Computed values

1. BiMnO3 in R3m: rev-vdW-DF2 unit-cell edge length a 5.559 angstrom, c 7.030 angstrom, D_calc 8.258 g/cc, mean nearest-neighbour (NN) spacing 2.013 angstrom, shortest Bi–X distance (X any atom) 2.263 angstrom [measured: BiMnO3 (perovskite): density = 8.43 g/cm³ (from unit-cell volume)]
2. La3Mg in Pm-3m: PBEsol (remark: doubtful) electronic DOS in a window of about ±0.2 eV centered on the Fermi energy 1.284 states/eV per atom, mean Fermi velocity ⟨vF⟩ 3.326 10⁵ m/s
3. CaFe2Mn2O8 in C2/m: PBE+U unit-cell edge length a 12.68 angstrom, unit cell dimension b 3.002 angstrom, c 9.358 angstrom, ∠(a, c) of the conventional cell 128.5 °
4. Li3FeN2 in Ibam: PBE longest N–X distance (X = first-shell neighbor) 2.158 angstrom
5. TaAs2 in C2/m: r2SCAN mean atomic volume 18 Å3/atom
6. KPdIn in F-43m: PBE unit-cell edge length a 7.031 angstrom, D_calc 4.974 g/cc, mean nearest-neighbour (NN) spacing 3.045 angstrom, distance from indium to the closest atom in its first coordination shell 3.045 angstrom, longest In–X distance (X = first-shell neighbor) 3.045 angstrom
7. RuCu2Al6 in I4/mmm, ε_biax = -1.5% in the (001) plane: PBEsol (remark: doubtful) E(ε) − E(0) 3.679 meV/atom
8. Zn2PCl in P3m1: PET-OMAD-S+D3(BJ) (machine-learned potential) C44 8.44 GPa